DFT results

r2SCAN+rVV10 predicts that a top Al atom (originally bonded to 3 F and 3 O) carrying 3 Cl (the surface has 3 F fewer) on fluorinated α-Al2O3(0001) with 10.2×10¹⁴ F/cm² (restructured surface, 1.37 nm² supercell) (remark: a state may be metastable; the surface has many rebuilt forms, and lower ones may exist) has an outward displacement of the Al atom of 0.09 Å.